Simulation summary

O migration (inward) at TaSi2(10-12) (Si termination) (O_ads → O_sub for the weakest-bound of 5 adatoms per cell (4.9 atoms nm⁻²), minimum-energy sites, subsurface site taken within the first 2.15 Å, coadsorbates staying on the surface) was studied in rev-vdW-DF2 (remark: not checked against measurements; the saddle leads to a state with a displaced host atom), where its energy barrier for the entire pathway, neglecting zero-point vibrational energy equals 1.60 eV, its change in the energy barrier on including zero-point energy equals -0.02 eV and its kinetic prefactor (300 °C) equals 7.5e+12 s⁻¹.
Within DD-PBE0, H interstitial in 5:1:6 (In:Ga:Zn) amorphous In-Ga-Zn oxide (remark: a learned potential made the glass; not checked against measurements; some of its traps are shallow in r2SCAN, and may ionise in a larger cell) is found to have a standard deviation σ across sites of the energy of H bound as O–H beside two trapped electrons with respect to hydridic H, both at charge -1 of 0.42 eV.
A substitutional Sc impurity (ScSi) in diamond cubic silicon (charge 0, spin 1/2, about Cs symmetry, nucleus: Si with 4 Si at 2.32 to 2.36 Å, 2.32 Å from the atom with the most spin) was studied in HSE06 (remark: sensitive to the k-mesh), where its site spin magnetisation (Voronoi-cell integration) equals 0.015 electrons, its net s-electron spin within the atom's projector augmented-wave sphere equals -0.001 electrons and its Nd↑ − Nd↓ in the atom's PAW sphere equals 0.004 electrons.
Within ωB97M(2)//PBE0-D3(BJ), the gas-phase reaction ZnH(OSiMe3) → ZnH + OSiMe3 (remark: not checked against measurements) is found to have a BDE_298 of 458.1 kJ/mol.
Within optB88-vdW//rev-vdW-DF2, the reaction Si2* → 2 Si* on Rh(211) (remark: the same calculation in rev-vdW-DF2 missed its lab check; an adsorbate's atoms are at most weakly bonded to each other; the barrier may be too low, as DFT didn't follow the whole path) is found to have an activation energy from the adsorbed reactant of 0.46 eV.
The reaction O-H* + MoO2Cl2 → O-MoOCl2(OH)* on hydroxylated m-ZrO2(-111) with 4.5 bridging OH/nm² (supercell area 1.33 nm², p_gas = 10 Pa) was studied in transition-state theory on rev-vdW-DF2//r2SCAN+rVV10 (remark: this method missed its lab check on sticking probabilities; includes a rearrangement of the surface; the product can fall back, so it assumes a further step that takes 1 s; with estimated vibrations), where its log10 of the net rate per site in s⁻¹ at 150 °C, for this reaction in the absence of competing ones equals -1.2, its log10 of the net rate per site in s⁻¹ at 250 °C, for this reaction in the absence of competing ones equals -1.0, its log10 of the net rate per site in s⁻¹ at 350 °C, for this reaction in the absence of competing ones equals -1.0 and its log10 of the net rate per site in s⁻¹ at 450 °C, for this reaction in the absence of competing ones equals -1.0.
Within r2SCAN ΔSCF on r2SCAN+rVV10 geometries, a surface O atom (bonded to Si, and to Hf of the adsorbate; 0.7 Å below the adsorbate-free surface's top heavy atom) beside reacted HfI4 (split into HfI3 (on O) and I (on Si)) on amorphous SiO2 with 4.1 Si-CH3 groups/nm² (coverage 0.69 × 10¹⁴ cm⁻²) (remark: its lab check passed, but had no case like this; one small patch, and a learned potential made the glass; other products may be lower) is found to have an O 1s BE (vs. E_vac of the adsorbate-free surface, one-point calibration to experiment) of 536.47 eV, a ΔEB(O 1s) relative to the substrate line of -0.87 eV, an O 1s XPS shift due to initial-state effects, measured from the substrate's own peak of 0.04 eV and a screening component of the substrate-referenced oxygen 1s binding-energy shift of -0.91 eV.
Within ωB97M-V//r2SCAN+rVV10, the reaction MoOCl4 → MoOCl3* + Cl* (with one of the surface's O pulled off it and onto the Mo) on amorphous Ta2O5 with 4.7×10¹⁴ OH/cm² (surface cell area 1.27 nm²) (remark: r2SCAN+rVV10 missed its lab check on barriers; a lower path may exist; includes a surface proton's move; one patch of a glass that a learned potential made; the slab has a lower form) is found to have an ETS − EIS, with the adsorbed state as initial state (IS) of 0.33 eV.
Within r2SCAN+rVV10, a vanadium dopant on a Sb site in rhombohedral antimony telluride is found to have a shortest V–Te separation, defect charge -1 of 2.83 Å and a distance of the V atom from the lattice site, charge -1 of 0.22 Å.
Within rev-vdW-DF2, a 3-monolayer-thick MoSe2 film stacked as AbA CaC AbA (registry given bottom first, anions in caps, symmetric dual-gate FET doping, electronic T = 300 K, frozen ions) (remark: not checked against measurements; rough if the carriers fill a light pocket) is found to have a Fermi energy minus valence-band-edge energy at a sheet hole density of 3×10¹³ cm⁻² of -62 meV, a Fermi energy minus valence-band-edge energy at a sheet hole density of 1×10¹³ cm⁻² of -7 meV, a Fermi energy minus valence-band-edge energy at a sheet hole density of 0.3×10¹³ cm⁻² of 32 meV, an EF − E_CBM at an electron doping of 0.3×10¹³ cm⁻² of -69 meV, an EF − E_CBM at an electron doping of 1×10¹³ cm⁻² of -36 meV and an EF − E_CBM at an electron doping of 3×10¹³ cm⁻² of -2 meV.
Within rev-vdW-DF2, Ru(0001) with adsorbed SiN (remark: this method missed its lab check) is found to have a reaction energy to form it from the gases NH3, SiH4 and H2 of -1.07 eV.
WF6 adsorption on AlN(0001) covered by NH2 on 0.75 and NH3 on 0.25 of the top Al atoms (1.00 intact molecules per nm²) was studied in HSE06-D3//r2SCAN+rVV10 (remark: not checked against measurements; the gap nearly closes, so it's sensitive to the cell and method; the slab has an unscreened polarization field), where its adsorption energy (negative if bound) equals -0.34 eV.
Ga-doped polar orthorhombic ZrO2 (Pca2₁) with Ga on 6.25% of cation sites and charge-compensating vacancies on 1.56% of O sites ((001) film, equibiaxial strain +3%, one SQS realization, cell contents Zr30Ga2O63) was studied in LDA (remark: not checked against measurements), where its lattice constant a equals 5.353 Å, its b-axis length equals 5.157 Å and its c lattice parameter equals 4.936 Å.
Within HSE06 on r2SCAN geometries, a Zn atom (with a share of the trapped electrons; neighbours O at 1.99, 2.03 and 2.12 Å; nearest metal Ga at 2.46 Å; 4.63 Å from the defect) at interstitial H (charge -1; as a hydroxyl; nearest metals In at 2.6 Å, In at 2.6 Å, Ga at 2.7 Å, Ga at 2.8 Å and In at 2.8 Å) in amorphous InGaZnO4 of low density (5.24 g/cm³) (remark: such values missed their lab check; a learned potential made the glass; metals trap two of the electrons, and in HSE06 such forms are almost never as stable as charge +1) is found to have a C_Q (e²qQ/h) of ⁶⁷Zn of 22.1 MHz and a quadrupole asymmetry parameter η of 0.33.
An In atom (bonded to 5 O; 3.96 Å from the defect) at interstitial H (charge +1; as a hydroxyl; nearest metals In at 2.3 Å, Zn at 2.5 Å, In at 2.6 Å, In at 2.6 Å and In at 2.9 Å) in a-In-Zn-O (cation ratio In:Zn = 1:1) was studied in r²SCAN (remark: not checked against measurements; a learned potential made the glass; without the cell's charged background, about 0.2 eV higher per unit of positive charge; with the core hole its sign may differ), where its In 1s XPS binding energy shift (initial-state approximation) referenced to the mean of all In sites in the defect-free film equals -0.22 eV and its initial-state ΔBE(In 1s) vs. the same atom without the defect equals -0.02 eV.
H3PO4-assisted hydrolysis of the Si–N bond in the silicon nitride cluster model Si(NH2)F2-NHSiH3 in aqueous solution (explicit solvation by 3 further H2O, 1 mol dm⁻³ etchant, by an associative mechanism) was studied in ωB97M-V/SMD//B3LYP-D4 (remark: this method missed its lab check; probably overstates the barrier, as another protonated group would leave first; ωB97M-V's Si-N barriers are far below those from measured etch rates), where its Gibbs energy of activation at 25 °C taken as the largest increase from the reactants or any preceding minimum equals 61.8 kJ/mol and its log10 of the reaction rate per bond in 1/s from the Eyring equation at 25 °C with 1 M etchant equals 2.0.